Computed values

Crystal	Space group	System	Method	Lowest optical phonon at the zone centre (negative if imaginary) [cm⁻¹]
Sn4SiGe3	No. 25	+2.25% shear deformation between [001] and [100]	PET-MAD-S 1.6 (machine-learned potential)	38.77